Crystal, Functional, Remark, Energy penalty for substitutional occupancy by Zr relative to its most stable state there [eV], Energy of the Zr–vacancy pair on the Ru lattice sites above the Zr ground-state configuration there [eV], Energy difference between the Zr interstitial or interstitialcy and the most stable state of Zr there [eV]
Zr diffusion along the Σ7 (21-30)[0001] symmetric tilt grain boundary in hcp Ru, GGA-PBEsol, the same calculation in r2SCAN missed its lab check, 0.00, 1.19, 0.99